According to r2SCAN, C on O's site near the interface of amorphous HfO2 on amorphous InGaZnO4 (3.1 Å into the amorphous InGaZnO4 from interface 1) (remark: one site in one model; one charge is only metastable; the glass itself may hold the carrier; includes a wider rearrangement of the stack; the same calculation in HSE06 missed its lab check) has a (+1/0) charge transition level above the VBM of amorphous InGaZnO$_4$ of 1.72 eV and a (-1/-2) charge transition level above the VBM of amorphous InGaZnO$_4$ of 1.90 eV. According to HSE06, V_O+NH near the interface of amorphous Al$_2$O$_3$ on amorphous InGaZnO$_4$ (1.5 angstroms inside the InGaZnO$_4$ (amorphous) from interface 1) (remark: one site in one model; a metastable level; the glass itself may hold the carrier; the passivant doesn't stay bonded at the defect; includes a wider rearrangement of the stack; an unsure charge correction; this method missed its lab check) has a (+5/+4) charge transition level above the VBM of amorphous InGaZnO$_4$ of 2.42 eV and a (+4/+3) charge transition level above the VBM of amorphous InGaZnO$_4$ of 1.86 eV.